W4TaN5 (space group I4/m, No. 87) (external pressure of 3 GPa) was studied in DFT (PBEsol), where its average volume per atom equals 10.3 Å³/atom.
Within EAM (force field), Pd2AuAg (space group C2/m, No. 12) (external pressure of 5 GPa) is found to have an average volume per atom of 15.3 Å³/atom.
Mo2CoNiSi8 (space group P2/m, No. 10) was studied in MACE-MPA-0 (machine-learned potential), where its average volume per atom equals 14.1 Å³/atom.
Within MACE-MPA-0+D3(BJ) (machine-learned potential), Te3O4 (space group Pmmm, No. 47) (external pressure of 6 GPa) is found to have an average volume per atom of 19.6 Å³/atom.
GeSi2N4 (space group Pm) (at 4.5 GPa) was studied in GFN1-xTB (tight binding), where its average volume per atom equals 11.5 Å³/atom.
CdSnSi2O7 (space group C2, No. 5) was studied in DFT (PBE), where its average volume per atom equals 12.4 Å³/atom.
Ga2NAs (space group P-4m2) was studied in DFT (PBEsol), where its average volume per atom equals 16.4 Å³/atom.
VWN2 (space group Imm2, No. 44) (-1% equibiaxial strain in (010)) was studied in DFT (PBEsol), where its average volume per atom equals 9.1 Å³/atom.